Calculated properties

| crystal | space group | functional | result |
|---|---|---|---|
| ZrRhAu2 | I-4m2 | r²SCAN | mean atoms-in-molecules (AIM) basin volume for Zr 12.5 Å^3; mean atoms-in-molecules (AIM) basin volume for Rh 17.3 Å^3; mean atoms-in-molecules (AIM) basin volume for Au 19.1 Å^3 |
| Nb-Fe-In compound Nb$_{6}$FeIn | #200 | r²SCAN | mean atoms-in-molecules (AIM) basin volume for Nb 17.4 Å^3; mean atoms-in-molecules (AIM) basin volume for Fe 16.5 Å^3; mean atoms-in-molecules (AIM) basin volume for In 20.5 Å^3 |
| SrCu$_{5}$As$_{3}$ (strontium copper arsenide) | #63 | r²SCAN | mean atoms-in-molecules (AIM) basin volume for Sr 18.9 Å^3; mean atoms-in-molecules (AIM) basin volume for Cu 13.1 Å^3; mean atoms-in-molecules (AIM) basin volume for As 21.8 Å^3 |
| Ti4ZnPN2 | P-6m2 | r²SCAN | mean atoms-in-molecules (AIM) basin volume for Ti 9.4 Å^3; mean atoms-in-molecules (AIM) basin volume for Zn 21.4 Å^3; mean atoms-in-molecules (AIM) basin volume for P 18.4 Å^3; mean atoms-in-molecules (AIM) basin volume for N 11.7 Å^3 |
| Cs$_{2}$Hg$_{2}$F$_{7}$ (cesium mercury fluoride) | #2 | r²SCAN | mean atoms-in-molecules (AIM) basin volume for Cs 36.3 Å^3; mean atoms-in-molecules (AIM) basin volume for Hg 17.8 Å^3; mean atoms-in-molecules (AIM) basin volume for F 16.7 Å^3 |
| Hf4ZnSnN2 | P-6m2 | r²SCAN | mean atoms-in-molecules (AIM) basin volume for Hf 14.2 Å^3; mean atoms-in-molecules (AIM) basin volume for Zn 22.0 Å^3; mean atoms-in-molecules (AIM) basin volume for Sn 25.7 Å^3; mean atoms-in-molecules (AIM) basin volume for N 12.0 Å^3 |
| Hf-Ga compound HfGa$_{3}$ | #221 | r²SCAN | mean atoms-in-molecules (AIM) basin volume for Hf 14.8 Å^3; mean atoms-in-molecules (AIM) basin volume for Ga 17.4 Å^3 |
| Tb$_{3}$SiBr$_{3}$ | #214 | r2SCAN+rVV10 | mean atoms-in-molecules (AIM) basin volume for Tb 18.5 Å^3; mean atoms-in-molecules (AIM) basin volume for Si 31.2 Å^3; mean atoms-in-molecules (AIM) basin volume for Br 34.3 Å^3 |
| Ba$_{2}$Al$_{2}$S$_{5}$ (barium aluminum sulfide) | #15 | r2SCAN+rVV10 | mean atoms-in-molecules (AIM) basin volume for Ba 26.9 Å^3; mean atoms-in-molecules (AIM) basin volume for Al 5.0 Å^3; mean atoms-in-molecules (AIM) basin volume for S 33.3 Å^3 |
| HfIr3Ga2 | P4/mmm | r²SCAN | mean atoms-in-molecules (AIM) basin volume for Hf 12.2 Å^3; mean atoms-in-molecules (AIM) basin volume for Ir 19.2 Å^3; mean atoms-in-molecules (AIM) basin volume for Ga 9.9 Å^3 |
| Y-Mn-Ir-Ga compound Y$_{2}$MnIr$_{4}$Ga$_{3}$ | #115 | r²SCAN | mean atoms-in-molecules (AIM) basin volume for Y 15.2 Å^3; mean atoms-in-molecules (AIM) basin volume for Mn 12.5 Å^3; mean atoms-in-molecules (AIM) basin volume for Ir 24.2 Å^3; mean atoms-in-molecules (AIM) basin volume for Ga 13.2 Å^3 |
| Sr$_{2}$Au$_{4}$Ga$_{3}$Si (strontium gold gallium silicide) | #115 | r²SCAN | mean atoms-in-molecules (AIM) basin volume for Sr 18.7 Å^3; mean atoms-in-molecules (AIM) basin volume for Au 26.4 Å^3; mean atoms-in-molecules (AIM) basin volume for Ga 16.6 Å^3; mean atoms-in-molecules (AIM) basin volume for Si 17.7 Å^3 |
| Rb2Y2US6 | C2/m, No. 12 | r2SCAN+rVV10 | mean atoms-in-molecules (AIM) basin volume for Rb 28.5 Å^3; mean atoms-in-molecules (AIM) basin volume for Y 14.5 Å^3; mean atoms-in-molecules (AIM) basin volume for U 19.6 Å^3; mean atoms-in-molecules (AIM) basin volume for S 34.0 Å^3 |
| quicklime (CaO) | #63 | r²SCAN | mean atoms-in-molecules (AIM) basin volume for Ca 12.3 Å^3; mean atoms-in-molecules (AIM) basin volume for O 17.5 Å^3 |
| BaSr$_{2}$MnS$_{4}$ (barium strontium manganese sulfide) | #63 | r2SCAN+rVV10 | mean atoms-in-molecules (AIM) basin volume for Ba 28.0 Å^3; mean atoms-in-molecules (AIM) basin volume for Sr 18.4 Å^3; mean atoms-in-molecules (AIM) basin volume for Mn 13.6 Å^3; mean atoms-in-molecules (AIM) basin volume for S 33.8 Å^3 |
| C12H8N4O | Fdd2 | r2SCAN+rVV10 | mean atoms-in-molecules (AIM) basin volume for C 10.4 Å^3; mean atoms-in-molecules (AIM) basin volume for H 6.4 Å^3; mean atoms-in-molecules (AIM) basin volume for O 12.5 Å^3; mean atoms-in-molecules (AIM) basin volume for N 15.8 Å^3 |